Within r2SCAN, the (0001) facet of epsilon-In2S3 (11.9 Å thick film) is found to have an E_vac − E_VBM of 7.11 eV.
A freestanding sheet of rhombohedral Sb2Te3 [R-3m] (N = 3 layers) was studied in LDA, where its E_vac − E_VBM equals 4.96 eV.
Within PBE, the (110) facet of coloradoite (HgTe) (13.8 Å thick film) is found to have an E_vac − E_VBM of 4.45 eV. When HgTe (F-43m) is measured, the ionisation energy is 5.5 eV (photoelectric threshold).
Within HSE06@PBE, a freestanding sheet of Pt3S3Te2Se (remark: doubtful) is found to have an E_vac − E_VBM of 5.42 eV.
A freestanding sheet of MoSe2 was studied in PW91, where its E_vac − E_VBM equals 5.36 eV.
Within PBE, the (11-20) facet of Al2SbP [R3m] (4.1 Å thick film) is found to have an E_vac − E_VBM of 5.38 eV.
Within LDA, a sheet of InSbSe3 [R3m] (2 layers) (remark: doubtful) is found to have an E_vac − E_VBM of 4.96 eV.
Within HSE06, the (010) facet of GeSc2SeTe3 [Imm2] (14.5 Å thick film) is found to have an E_vac − E_VBM of 4.82 eV.
A freestanding sheet of Sb3GaSeS3Te2 [Cm] (layer count 1) was studied in r2SCAN+D4 (remark: doubtful), where its E_vac − E_VBM equals 5.77 eV.
Within PBE+D3, a freestanding sheet of Bi3SbTe6 [Cm] (layer count 1) is found to have an E_vac − E_VBM of 5.19 eV.
A (0001)-cut slab of Al2O3 (ca. 9 Å thick, outermost aluminum exchanged for scandium) was studied in AM05, where its E_vac − E_VBM equals 2.67 eV.
A (001)-cut slab of RbBH4 (approximately 10 Å thick, indexed in the ordered unit cell, with Cl on the outermost H sites) was studied in HSE06, where its E_vac − E_VBM equals 4.63 eV.
Within HSE06, the (100) facet of α-TeO2 (9.6 Å thick film) is found to have an E_vac − E_VBM of 6.48 eV.
Within PBEsol, a freestanding sheet of W2MoTe2S2Se2 is found to have an E_vac − E_VBM of 5.11 eV.
Within PBE, the (110) facet of cubic InP [F-43m] (6.3 Å thick film) is found to have an E_vac − E_VBM of 5.22 eV. When it is measured, the ionisation energy is 5.68 eV (single crystal, (110) face, photoelectric threshold).
Within PBEsol, the (110) facet of 3C-GaP (11.7 Å thick film) is found to have an E_vac − E_VBM of 5.36 eV. Experimentally, it has an ionisation energy of 5.98 eV (single crystal, (110) face, 1x1 surface).
Within r2SCAN, a freestanding sheet of PbSe is found to have an E_vac − E_VBM of 4.51 eV.
Within PBE0@PBE, the (11-20) facet of wurtzite SiGe [P6_3mc] (9.9-Å-thick slab passivated with hydrogen) is found to have an E_vac − E_VBM of 5.29 eV.
Within LDA, a freestanding sheet of Sb2S3 [R-3m] (layer count 1) is found to have an E_vac − E_VBM of 6.05 eV.
The (11-20) surface of NaLaO2 [R-3m] (5.4 Å film) was studied in r2SCAN, where its E_vac − E_VBM equals 3.47 eV.
Within HSE06, a freestanding sheet of CrSiS3 (remark: not the ground state) is found to have an E_vac − E_VBM of 6.73 eV.
Within HSE06, the (100) facet of tetragonal ZrO2 (7.2 Å thick film) is found to have an E_vac − E_VBM of 7.05 eV.
The (001) facet of cubic Na3SbSe4 [I-43m] (18.5 Å thick film) was studied in revPBE+D3(BJ), where its E_vac − E_VBM equals 5.72 eV.
The (100) facet of CaLaAlO4 [I4mm] (5.6 Å thick film) was studied in r2SCAN, where its E_vac − E_VBM equals 4.02 eV.